Computed values

At the r2SCAN+D3(BJ) level, Pd4SeS7 (P3m1) shows a N(E) within ~0.4 eV of EF of 0.315 states/eV per atom and a ΔH_mix relative to PdSe₂ (P3̄m1) and PdS₂ (P3̄m1) of 1.908 meV/atom.
According to MS-PBEl, a 2D sheet of HfZrTi₂Se₈ (C2/m) (2-layer) has a VBM depth below vacuum of 5.36 eV.
According to r2SCAN+SOC, the (110) surface of ordered W₀.₅Mo₀.₅Pt₂ (P4/mmm) (5.8 Å thick film) has a WF of 5.15 eV.
At the DFT (PBEsol) level, a neutral Ag vacancy (VAg) in Cs₂AgF₅ (P4/mmm) (32-atom host supercell, chemical potentials taken from the elemental phases) (remark: doubtful: the cell isn't fully relaxed) shows a defect formation enthalpy ΔHf of 4.36 eV.
At the PET-OMat-S (machine-learned potential) level, the (001) surface of Co₂PtNi₈ (C2/m) (5.4 Å thick film) shows a surface energy σ of 2.60 J/m2.
At the DFT (PBEsol) level, the (112̄0) surface of CaRuO₃ (R3̄c) (5.5 Å thick film) shows a surface energy σ of 1.11 J/m2.
At the SevenNet-0 (machine-learned potential) level, a neutral Pd vacancy (site 3 of 5) in WPd12In3 (P4/mmm) (32-atom cell, from the pure elements) shows a defect formation enthalpy ΔHf of 1.05 eV.
At the DFT (PBEsol) level, Sb substituting for Pb (site 2 of 2) in Pb3Sn2HgSe6 (P-1) (1 in 9) shows a ΔE_sub of 0.67 eV.
According to r2SCAN meta-GGA, LaZnAl (C2/m) has a closest atom–atom distance of 2.640 angstrom.
According to r2SCAN meta-GGA, the (101) surface of RhSn₂ (I4/mcm) (4.2 Å thick film) has a surface energy σ of 0.86 J/m2.
At the r2SCAN meta-GGA level, Co at the In position (CoIn) in phi-AgIn₂ (site fraction 1/16) shows a ΔE_sub of 1.62 eV.
At the r2SCAN meta-GGA level, Lu at the Gd position (LuGd) in C15 GdNi₂ (site fraction 1/8) (remark: doubtful: it includes the strain energy of another functional's geometry) shows a ΔE_sub of -0.36 eV.